Simulation summary

r2SCAN predicts that an N dangling bond (backed by three Ga) with added H near the interface of Si3N4 on the polar faces of Al0.25Ga0.75N (Si3N4/Al0.25Ga0.75N interface 2, nitrogen-polar (000-1) orientation of the Al0.25Ga0.75N, 1.0 Å into the Al0.25Ga0.75N) (remark: one site in one model; a lower structure may be missing; not checked against measurements) has a binding energy (positive if bound) relative to interstitial H 5.8 Å into the Al0.25Ga0.75N (Fermi level at the VBM of Al0.25Ga0.75N) of 1.16 eV, a binding energy (positive if bound) relative to interstitial H 5.8 Å into the Al0.25Ga0.75N (Fermi level at mid-gap of Al0.25Ga0.75N) of 2.29 eV and a binding energy (positive if bound) relative to interstitial H 5.8 Å into the Al0.25Ga0.75N (Fermi level at the CBM of Al0.25Ga0.75N) of 1.77 eV.